Calculated properties

rhombohedral LaAuO2 (#166), (11-20) surface plane, 7.8 Å thick | PBEsol+D3 | ionization potential 4.01 eV
cubic In3W (#225) | PET-MAD-S 1.6 (machine-learned potential) | volume 20.7 Å³ per atom
MgPtMnO4 (Imma) | PET-OMat-S (machine-learned potential) | bulk modulus 131 GPa
orthorhombic ordered Mg0.5Cd0.5F2 (#65), (100) surface plane, 7.0 Å thick | DFT (PBEsol) | computed smallest direct gap 3.774 eV
trigonal ordered GaP0.5As0.5 (#156), (11-20) surface plane, 7.8 Å thick | PBE+D4 (remark: doubtful: it includes the strain energy of another functional's geometry) | surface energy 0.84 J/m²
rhombohedral YBiI6 (#146), 2D sheet, thickness 1 layer | HSE06@PBE | computed smallest direct gap 3.970 eV
monoclinic Ge11Si4C (#6), neutral silicon vacancy (site 1 of 4), relative to the pure elements, supercell of 32 atoms | MACE-MPA-0 (machine-learned potential) | defect formation energy 1.60 eV
monoclinic HfO2 (P21/c), (001) surface, 5.2 Å film | DFT (PBE) | computed band gap 4.26 eV [lab value: bulk HfO2 (monoclinic, P21/c): band gap = 5.7 eV]